monoclinic Ac2YK3O6 (space group C2/m, monoclinic) was studied in r²SCAN, where its electron effective mass m* equals 0.47 mₑ. FrLaMnSe3 (space group Cmcm) was studied in r2SCAN+rVV10, where its electron effective mass m* equals 2.70 mₑ. Within r2SCAN+rVV10, orthorhombic YHoSe2Br2 (space group Pmm2, orthorhombic) is found to have an electron effective mass m* of 1.00 mₑ. Within r2SCAN+rVV10, CaZrCl6 (space group C2/m) is found to have an electron effective mass m* of 1.90 mₑ. Within r2SCAN+rVV10, C18H26MgN8O10S2 (space group P-1) is found to have an electron effective mass m* of 5.20 mₑ. Within r²SCAN, trigonal YTl3As2O6 (space group P-3m1, trigonal) is found to have an electron effective mass m* of 2.80 mₑ. Within r2SCAN+rVV10, tetragonal Tl2NaKCl8 (space group I-4, tetragonal) is found to have an electron effective mass m* of 0.61 mₑ. Within r2SCAN+rVV10, trigonal AlH4 (space group P-31m, trigonal) is found to have an electron effective mass m* of 0.50 mₑ. tetragonal CuK5TeS2 (space group P4/mmm, tetragonal) was studied in r2SCAN+rVV10, where its electron effective mass m* equals 0.44 mₑ. Within r2SCAN+rVV10, monoclinic TcAg2NaF8 (space group P2/m, monoclinic) is found to have an electron effective mass m* of 2.60 mₑ. Within r2SCAN+rVV10, rhombohedral IrAg2TlCl6 (space group R-3, rhombohedral) is found to have an electron effective mass m* of 0.98 mₑ. Within r²SCAN, orthorhombic Hf2AgTeO8 (space group Cmmm, orthorhombic) is found to have an electron effective mass m* of 2.80 mₑ. rhombohedral Bi3AsTe6 (space group R3m, rhombohedral) was studied in r2SCAN+rVV10, where its electron effective mass m* equals 0.34 mₑ. KAg2PS4 (space group I-42m) was studied in r²SCAN, where its electron effective mass m* equals 0.27 mₑ. Within r2SCAN+rVV10, kurnakovite (MgB3O3(OH)5·5H2O) is found to have an electron effective mass m* of 0.55 mₑ. Na2C2 (space group Immm) was studied in r²SCAN, where its electron effective mass m* equals 0.83 mₑ. hexagonal Sc2CuAgO4 (space group P-6m2, hexagonal) was studied in r²SCAN, where its electron effective mass m* equals 1.00 mₑ. Within r²SCAN, Sr2CmO4 (space group Pbam) is found to have an electron effective mass m* of 3.40 mₑ. Within r2SCAN+rVV10, monoclinic TlN2H6F (space group C2/c, monoclinic) is found to have an electron effective mass m* of 0.93 mₑ. Within r²SCAN, orthorhombic Ce2NaN3 (space group Immm, orthorhombic) is found to have an electron effective mass m* of 18.00 mₑ. Within r²SCAN, rhombohedral In3BiSr2O8 (space group R3m, rhombohedral) is found to have an electron effective mass m* of 0.69 mₑ. orthorhombic CdBaRb2As2 (space group Pmc2_1, orthorhombic) was studied in r2SCAN+rVV10, where its electron effective mass m* equals 0.15 mₑ. orthorhombic SiH2Se (space group Pnna, orthorhombic) was studied in r2SCAN+rVV10, where its electron effective mass m* equals 0.74 mₑ. monoclinic GaPO2S2 (space group C2, monoclinic) was studied in r²SCAN, where its electron effective mass m* equals 0.72 mₑ.